Computed values

defect chalcopyrite cadmium indium telluride (space group I4̄); r2SCAN0; heat of formation: -0.61 eV atom⁻¹
BaV2O6·H2O (space group P212121); MS2; heat of formation: -2.27 eV atom⁻¹
rocksalt thorium nitride; HSE06; heat of formation: -1.65 eV atom⁻¹ [experiment: formation enthalpy = -93.5 kcal/mol (single crystal, 298 K)]
orthorhombic BaHgSe₂ (space group Pmc2₁); vdW-DF-cx; heat of formation: -1.18 eV atom⁻¹
monoclinic Sr₂YNbO₆ (strontium yttrium niobate) (space group P2₁/c); revPBE+D3; heat of formation: -3.10 eV atom⁻¹
orthorhombic Ba₂BiFeS₅ (space group Pnma); PBE; heat of formation: -1.20 eV atom⁻¹
δ-Er2S3 (space group P21/m); BLYP; heat of formation: -2.15 eV atom⁻¹
orthorhombic CaGa₂O₄ (monocalcium gallate) (space group Pna2₁); revPBE; heat of formation: -2.08 eV atom⁻¹